Crystal  Case  Theory  Remark  Result
single Cr atom on suspended pristine single-layer 1H-WSe₂, 6% biaxial tension applied  -  RPBE on r2SCAN+rVV10 geometries  not checked against measurements; the top is a crossing of two electronic states; a trap on the path costs more to leave  cross-layer diffusion barrier starting at the landing site 0.62 eV
HCHO(ads) → HCO(ads) + H(ads) on acetylacetonate-covered Rh(111) (1.9 ligands/nm²)  1.57 nm² cell, acac: acetylacetonate  harmonic transition-state theory on r2SCAN+rVV10//rev-vdW-DF2  the same calculation in rev-vdW-DF2 missed its lab check on clean surfaces' barriers; any barrier to entering the layer is left out; the slab's lower magnetic state isn't used  common logarithm of the reaction probability per surface collision from the gas phase at 300 °C, layer blocking not included 0.0
(2×1)-reconstructed Ge(100) surface with each dimer atom capped by one H  Mo atom (in Cl2MoO2; bonded to 2 O and 2 Cl, and to Ge of the surface) of reacted MoO2Cl2 (inserted into a surface Ge-Ge bond), adsorbed at an areal density of 0.78/nm²  HSE06 ΔSCF on r2SCAN+rVV10 geometries  its lab check passed, but had no case like this; its calibration, in a metal, may not carry over; other products may be lower; less sure, as electrons probably drifted into a level that the hole pulls down; less sure for a transition metal in a compound  Mo 3d5/2 binding energy (referenced to the vacuum level of the adsorbate-free surface, calibrated to one measured line) 236.13 eV
amorphous In-Ga-Zn oxide (In:Ga:Zn = 10:1:1)  In atom (bonded to 6 O at 2.09 to 2.31 Å) (the lower in coupling of 2 such), defect-free, quenched sample 5  HSE06 on r2SCAN geometries  such values missed their lab check, which had only other elements; a learned potential made the glass  ¹¹⁵In nuclear quadrupole coupling constant (C_Q) -181 MHz